Calculated properties

According to r2SCAN, ScMg6Ag (space group P-6m2) has a R(450 nm) of 69 %, a R(550 nm) of 71 %, a R(633 nm) of 71 % and a R(650 nm) of 72 %.
At the r2SCAN level, Ba3Pd9SbP2 (space group No. 164) shows a Fermi-level density of states g(EF) in the presence of SOC of 0.55 per eV per atom.